We ran r2SCAN+rVV10 on AsK$_{3}$Se$_{4}$ in Pnma, No. 62 and found that its energy above hull is 0.0 meV/atom, its cohesive energy is 3.05 eV/atom and its density is 3.39 g/cm³.